Task: estimate the vdW-DF2 result for La5Si3 (I4/mcm).
Answer: spin moment of La 0.00 μB

Q: What does revTPSS give for cubic Laves phase LaRu2?
A: The spin moment of La is 0.00 μB and the spin moment of Ru is 0.00 μB.

Q: What does PBE give for α-La?
A: The spin moment of La is 0.00 μB.